r²SCAN+rVV10 gives H2O2 on hydroxylated β-phase Ga2O3(010), 5.8 terminal and 5.8 bridging OH per nm² (molecular adsorption, coverage 0.73 nm⁻²) (remark: not checked against measurements) a ΔE_ads (negative means binding) of -1.23 eV.
rev-vdW-DF2 predicts that HiPr-amd adsorbed on Ni/Si-terminated NiSi(010) (axes b < a < c) (HiPr-amd: N,N'-diisopropylacetamidine) (remark: this method missed its lab check) has a binding energy to the surface (negative if bound) of -2.32 eV and a formation energy referenced to gas-phase CH4, NH3 and H2 of 4.37 eV.
r²SCAN+rVV10 predicts that AlEt3 adsorbed on Ge(100)-(2×1), with one OH and one H on each dimer, and every OH on the same side of the row (molecular adsorption, coverage 0.78 nm⁻²) (remark: not checked against measurements; counts from the monomer, though the vapour can be largely dimers; at best metastable, as a reacted form is lower in r2SCAN+rVV10) has a ΔE_ads (negative means binding) of -1.67 eV.
rev-vdW-DF2 gives Si2Cl6 adsorbed on Ni-terminated δ-Ni2Si(100) (axes b < a < c) precovered with 1.9 PF3 per nm² (1.05 nm² cell) (remark: this method missed its lab check on clean surfaces) a binding energy to the surface (negative if bound) of -1.16 eV and an adsorption energy difference from the bare surface (positive if weaker) of -0.05 eV.
r²SCAN+rVV10 predicts that iPrOH adsorbed on bare β-Si3N4(0001) (molecular adsorption, coverage 0.67 nm⁻²) (remark: not checked against measurements; the surface is metastable, as it has a lower form; at best metastable, as a reacted form is lower in r2SCAN+rVV10) has a ΔE_ads (negative means binding) of -0.82 eV.
r²SCAN+rVV10 predicts that the XeF2 + bare rutile TiO2(110) system (molecular adsorption, coverage 0.87 nm⁻²) (remark: not checked against measurements; depends on the slab's thickness; at best metastable, as a reacted form is lower in r2SCAN+rVV10) has a ΔE_ads (negative means binding) of -0.96 eV.
optB88-vdW//rev-vdW-DF2 predicts that CH3 adsorbed on Si-terminated IrSi(011) (axes b < a < c) precovered with 2.5 CH2CHCH2 per nm² (slab cell with a surface area of 1.57 nm²) (remark: the same calculation in rev-vdW-DF2 missed its lab check on clean surfaces; the layer rearranges into a higher form than its reference, and a lower one may exist) has a binding energy to the surface (negative if bound) of -2.36 eV and an adsorption energy difference from the bare surface (positive if weaker) of 0.29 eV.
RPBE-D3//r²SCAN+rVV10 predicts that NH2 on GaN(0001) where there are three Cl to every four outermost Ga atoms (molecular adsorption, coverage 0.95 nm⁻²) (remark: not checked against measurements; distant slab atoms move, so it may depend on the cell's size; the slab has an unscreened polarization field) has a ΔE_ads (negative means binding) of -1.45 eV.